At the DFT-PBEsol level, the (101) surface of Au2Sn in I4/mmm (6.8 Å film) (remark: doubtful) shows a work function of 4.44 eV.

According to DFT-r2SCAN, a film, in (101̄0) orientation, of La₆AlSb₂ (about 7 Å thick (on the ordered crystal's own axes), with Y for the outermost La) has a work function of 3.00 eV.

At the DFT-r2SCAN level, the Ta₂IrAl₃ (101̄0) surface in P6₃/mmc, hexagonal (13.3 Å film) shows a work function of 4.02 eV.

At the DFT-r2SCAN level, the RhAl₃ (112̄0) surface in P6₃/mmc, hexagonal (10.6 Å film) shows a work function of 4.60 eV.

According to SCAN+rVV10, a film, in (100) orientation, of NbFe₄B₂ (about 8 Å thick (on the ordered crystal's own axes), with Os for the outermost Fe) has a work function of 5.22 eV.

At the r²SCAN+D4 level, the In₆N₃PAs₂ (101̄0) surface in P31m, trigonal (17.3 Å film) (remark: doubtful) shows a work function of 4.63 eV.

At the DFT-r2SCAN level, the (100) surface of UFe4Sn2 in P42/mnm (7.1 Å film) (remark: doubtful) shows a work function of 4.25 eV.

According to r²SCAN+SOC, the SrMg₂Rh (112̄0) surface in R3m, rhombohedral (6.9 Å film) has a work function of 3.09 eV.

According to DFT-HSE06, the Mg₆Pd₂Cu (112̄0) surface in P3̄m1, trigonal (4.6 Å film) has a work function of 3.39 eV.

According to DFT-r2SCAN, the Sr₃Au₂In₇ (100) surface in C2/m, monoclinic (10.0 Å film) has a work function of 3.43 eV.

At the r²SCAN+SOC level, a film, in (0001) orientation, of V₄Mo (about 9 Å thick ({111} on the underlying cubic axes), with Ti for the outermost V) (remark: doubtful) shows a work function of 3.09 eV.

At the PBEsol+D3(BJ) level, the CaZnP (100) surface in C2/m, monoclinic (9.6 Å film) shows a work function of 3.21 eV.

According to PBEsol+SOC, the ScTiNi (101̄0) surface in P6̄2m, hexagonal (3.6 Å film) has a work function of 2.99 eV.

At the DFT-PBEsol level, a film, in (100) orientation, of Ti₂ZnAl₃ (about 8 Å thick (on the ordered crystal's own axes), with In for the outermost Al) shows a work function of 4.40 eV.

According to PBEsol+D3(BJ), the GaGe₂Sb (110) surface in I4̄2d, tetragonal (10.4 Å film) has a work function of 4.44 eV.

According to DFT-r2SCAN, the Ti₂NbCN₂ (100) surface in I4mm, tetragonal (6.1 Å film) has a work function of 3.34 eV.

According to DFT-PBEsol, the InSnBi (112̄0) surface in P3m1, trigonal (8.5 Å film) has a work function of 4.10 eV.

At the DFT-PBEsol level, the (010) surface of Mg2RhNiSb2 in Ibam (6.2 Å film) shows a work function of 3.93 eV.

At the OFR2 level, the (10-11) surface of RuRh4 in R-3m (9.2 Å film) shows a work function of 4.78 eV.

According to DFT-PBEsol, the TaCo₃ (100) surface in I4/mmm, tetragonal (7.2 Å film) has a work function of 4.55 eV.

According to SG4, the NaCdAs (001) surface in Pnma, orthorhombic (16.0 Å film) has a work function of 3.12 eV.

According to DFT-PBEsol, a film, in (110) orientation, of TiRuIrAl (about 11 Å thick, with In for the outermost Al) has a work function of 4.46 eV.

According to DFT-HSE06, the titanium aluminide (010) surface in Pmma, orthorhombic (9.7 Å film) has a work function of 4.03 eV.

According to vdW-DF3-opt1, the (11-20) surface of MgB in R-3m (4.7 Å film) has a work function of 3.92 eV.